Compound	Space group	Case	Method	Remark	Result	observed
marcasite-type RuN<sub>2</sub>	-	-	r²SCAN	-	DOS within ~0.4 eV of E<sub>F</sub> 0.437 states/eV per atom	-
tetragonal GaAu<sub>2</sub>	I4/mmm	-	PBEsol+D3(BJ)	-	DOS within ~0.4 eV of E<sub>F</sub> 0.297 states/eV per atom	-
ZrSn	Cmcm	-	SG4	-	DOS within ~0.4 eV of E<sub>F</sub> 0.470 states/eV per atom	-
orthorhombic IrCoTa	Pmmm	m/n superlattice, m = 1, n = 1	r²SCAN	-	DOS within ~0.4 eV of E<sub>F</sub> 0.566 states/eV per atom	-
Rh3Ir	I4/mmm	-	LDA (VWN)	-	DOS within ~0.4 eV of E<sub>F</sub> 1.247 states/eV per atom	-
Cs2NiRhS4	P2/m	1 + 1 superlattice	HISS	-	DOS within ~0.4 eV of E<sub>F</sub> 0.056 states/eV per atom; electron spin polarization in an energy window around E<sub>F</sub> 92.59 %; max. atomic spin moment m<sub>s</sub> 1.530 Bohr magnetons	-
A15 V3Ga	Pm-3n	-	r²SCAN	-	DOS within ~0.4 eV of E<sub>F</sub> 1.167 states/eV per atom; electron spin polarization in an energy window around E<sub>F</sub> -20.65 %; max. atomic spin moment m<sub>s</sub> 0.473 Bohr magnetons	-
tetragonal AgCd<sub>2</sub>Li<sub>2</sub>	P4/m	m/n superlattice, m = 1, n = 1	HSE06	-	DOS within ~0.4 eV of E<sub>F</sub> 0.275 states/eV per atom	-
trigonal Cu<sub>4</sub>Pd<sub>6</sub>ZnMg	P-3m1	m/n superlattice, m = 1, n = 1	r²SCAN	-	DOS within ~0.4 eV of E<sub>F</sub> 0.234 states/eV per atom	-
orthorhombic SnRh<sub>5</sub>	Cmmm	-	PBEsol	-	DOS within ~0.4 eV of E<sub>F</sub> 1.185 states/eV per atom	-
tetragonal GaInTiHf	P4mm	-	HSE06	-	DOS within ~0.4 eV of E<sub>F</sub> 0.500 states/eV per atom	-
BiAl6SbTe4	P4/mmm, no. 123	1/1 superlattice	SCAN	-	DOS within ~0.4 eV of E<sub>F</sub> 0.332 states/eV per atom	-
TiMoCN	P-3m1	-	r²SCAN	-	DOS within ~0.4 eV of E<sub>F</sub> 0.435 states/eV per atom; electron spin polarization in an energy window around E<sub>F</sub> 7.77 %; max. atomic spin moment m<sub>s</sub> 0.586 Bohr magnetons	-
anti-CdI2-type Ta<sub>2</sub>C	-	-	OFR2	-	DOS within ~0.4 eV of E<sub>F</sub> 0.269 states/eV per atom	-
Ti2ZnCdMg4	#123	1/1 superlattice	HSE06	not the ground state; doubtful: the cells may be in different spin or electronic states, so their differences needn't come from the stated change	DOS within ~0.4 eV of E<sub>F</sub> 0.322 states/eV per atom	-
IrGe	P63/mmc	-	WC	-	DOS within ~0.4 eV of E<sub>F</sub> 0.361 states/eV per atom; maximum phonon frequency at Γ (simulation cell) 218.6 cm-1	-
tetragonal InAu<sub>2</sub>Zr<sub>3</sub>	P4/mmm	-	PBEsol	-	DOS within ~0.4 eV of E<sub>F</sub> 0.872 states/eV per atom	-
CrB-type VB	-	-	BEEF-vdW	-	DOS within ~0.4 eV of E<sub>F</sub> 0.334 states/eV per atom	-
tetragonal Cu<sub>2</sub>AuNiPt<sub>2</sub>Fe<sub>2</sub>	P-4m2	m/n superlattice, m = 2, n = 2	PBEsol	-	DOS within ~0.4 eV of E<sub>F</sub> 0.671 states/eV per atom; electron spin polarization in an energy window around E<sub>F</sub> -56.42 %; max. atomic spin moment m<sub>s</sub> 3.069 Bohr magnetons	-
monoclinic TiHfN	P2/m	-	HSE06	-	DOS within ~0.4 eV of E<sub>F</sub> 0.439 states/eV per atom	-
tetragonal Bi<sub>2</sub>SnGaAl	P4/nmm	m/n superlattice, m = 1, n = 1	r²SCAN	doubtful: this method may have relaxed the cell to another structure than the given one	DOS within ~0.4 eV of E<sub>F</sub> 0.423 states/eV per atom	-
MnB2	P6/mmm	-	PBEsol	not the ground state	DOS within ~0.4 eV of E<sub>F</sub> 0.357 states/eV per atom; electron spin polarization in an energy window around E<sub>F</sub> -4.53 %; max. atomic spin moment m<sub>s</sub> 1.707 Bohr magnetons; MAE (positive for easy axis) -0.107 meV atom⁻¹; E<sub>MCA</sub>/V (easy axis positive) -2.346 MJ/m³; orbital moment of the most magnetic element 0.001 Bohr magnetons	ordered moment = 2.6 μB (for Mn, 77 K)
orthorhombic PdNiCuTa	Pmm2	m/n superlattice, m = 2, n = 2	MS-PBEl	-	DOS within ~0.4 eV of E<sub>F</sub> 0.572 states/eV per atom	-
tetragonal U<sub>2</sub>SbAsSe<sub>2</sub>	P-4m2	m/n superlattice, m = 1, n = 1	BEEF-vdW	-	DOS within ~0.4 eV of E<sub>F</sub> 1.475 states/eV per atom; electron spin polarization in an energy window around E<sub>F</sub> 83.72 %; max. atomic spin moment m<sub>s</sub> 2.503 Bohr magnetons	-